Calculated properties

SrB6 in Pm-3m, uniaxial strain ∥ [110]: -2.25% by r2SCAN+D3(BJ) → energy relative to the unstrained cell 4.177 meV/atom, uniaxial stress, positive in tension -5.594 GPa
ordered Ba1.5Sr0.5MgSi2O7 in Cm, uniaxial strain ∥ [010]: +3% by r2SCAN → energy relative to the unstrained cell 5.154 meV/atom, uniaxial stress, positive in tension 3.927 GPa
ordered Hg0.8Zn0.2Se0.8Te0.2 in Imm2, ε_biax = +1% in the (001) plane by Stillinger-Weber (force field) → energy relative to the unstrained cell 1.049 meV/atom, mean in-plane stress, positive in tension 0.598 GPa
La3LuSc2O9 in P3m1, ε_biax = -3% in the (0001) plane by SevenNet-0 (machine-learned potential) → energy relative to the unstrained cell 18.68 meV/atom, mean in-plane stress, positive in tension -7.247 GPa